First-principles data

Calculations on defect complex of N_O and H near the interface of amorphous HfO₂ on amorphous InGa₃Zn₂O₈ (6.4 Å into the amorphous InGa3Zn2O8 from interface 1) with HISS (remark: one site in one model; the passivant doesn't stay bonded at the defect; includes a wider rearrangement of the stack; its depth differs with its charge; the same calculation in HSE06 missed its lab check) yield a transition level above valence band of amorphous InGa3Zn2O8 (+2/0) of 1.78 eV.

With DFT-HSE06, we obtain for O vacancy with added N near the amorphous Al₂O₃/amorphous InGa₃Zn₂O₈ interface (0.8 Å into the amorphous InGa3Zn2O8 from interface 2) (remark: one site in one model; a metastable level; the glass itself may hold the carrier; this method missed its lab check) a transition level above valence band of amorphous InGa3Zn2O8 (+1/0) of 2.39 eV and a transition level above valence band of amorphous InGa3Zn2O8 (0/-1) of 2.34 eV.